{"formula": "lone rhodium adatom at an A step on Rh(111) whose edge has copper in every second site", "xc": "r²SCAN+rVV10", "remark": "the slab's magnetism may be an artefact; the added element's arrangement is assumed", "energy at the step's foot relative to the terrace [eV]": -1.056}
{"formula": "CuCl-loss channel giving CuCl⁻ in gas-phase DEA to (CuCl)2", "xc": "ωB97M-V//ωB97X-D3(BJ)", "remark": "not checked against measurements", "thermochemical threshold energy at 0 K [eV]": 0.90}
{"formula": "short-circuited Ir/o-Hf0.5Zr0.5O2/Ir heterostructure (polar Pca2_1 phase, all layers (111)-oriented)", "case": "monodomain ordered-alloy ferroelectric 6 cation layers thick, fcc Ir constrained to its in-plane lattice, abrupt interfaces, polarization with respect to Fm-3m fluorite", "xc": "r²SCAN+rVV10", "remark": "the same calculation in HSE06 missed its lab check", "electron barrier (interface that the polarization points away from) [eV]": 2.14, "electron barrier (interface that the polarization points toward) [eV]": 2.28, "hole barrier (interface that the polarization points away from) [eV]": 2.43, "hole barrier (interface that the polarization points toward) [eV]": 2.29}
{"formula": "zinc-blende InAs", "sg": "F-43m", "case": "Ni on In's site, in the growth that favours it most, with chemical potentials relative to the elements of -0.37 eV for Ni and -0.46 eV for In", "xc": "r²SCAN+rVV10 with HSE06 band edges", "remark": "not checked against measurements", "formation energy with Fermi level at valence band top (charge 0) [eV]": 1.76, "formation energy with Fermi level at valence band top (charge -1) [eV]": 2.14, "formation energy with Fermi level in mid gap [eV]": 1.76}
{"formula": "a-InGaZnO (In:Ga:Zn = 1:1:2)", "case": "O atom (bonded to 2 In, 1 Ga and 1 Zn; 3.94 Å from the defect) at an O vacancy (charge 0; the missing O was bonded to 1 In, 1 Ga and 2 Zn; nearest metals Zn at 1.6 Å, Zn at 1.7 Å, In at 2.1 Å, Ga at 2.9 Å and Ga at 3.7 Å)", "xc": "HSE06 on r²SCAN geometries", "remark": "such values missed their lab check; a learned potential made the glass; includes a lasting rearrangement of the glass", "quadrupole coupling C_Q of ¹⁷O [MHz]": 2.37}
{"formula": "fluorite-type PtIn2", "case": "r2SCAN lattice parameters and atomic positions", "xc": "GGA-PBEsol", "product ρλ of resistivity and mean free path (constant mean free path) [×10⁻¹⁶ Ω m²]": 9.50}
{"formula": "TiI3 adsorbed on the Si/Ti-terminated Ti5Si3(0001) surface", "xc": "detailed balance with unit sticking on optB88-vdW//rev-vdW-DF2", "remark": "the same calculation in rev-vdW-DF2 missed its lab check on binding energies", "log10 of the desorption rate constant in s⁻¹ (200 °C)": -32.5, "log10 of the desorption rate constant in s⁻¹ (300 °C)": -23.7, "log10 of the desorption rate constant in s⁻¹ (400 °C)": -17.6}
{"formula": "bare TiN(100) surface", "case": "reaction Hf(MeCp)2Me(OMe) → Hf(MeCp)2(OMe)* + Me* (Hf(MeCp)2Me(OMe) = methoxo(methyl)bis(methylcyclopentadienyl)hafnium), 1.16 nm² surface unit cell, gas-phase pressure of 10 Pa", "xc": "transition-state theory on optB88-vdW//r²SCAN+rVV10", "remark": "r2SCAN+rVV10 missed its lab check on sticking probabilities; a higher saddle may lie on the way; crowded by its periodic images", "Arrhenius activation energy of the reaction from the adsorbed state (250 °C) [eV]": 0.64, "log10 of the rate constant of the reaction from the adsorbed state in s⁻¹ (250 °C)": 6.3, "log10 of the reverse rate constant in s⁻¹ (250 °C)": 4.6, "log10 of the forward rate per site in s⁻¹, ignoring the reverse reaction (250 °C)": 1.9}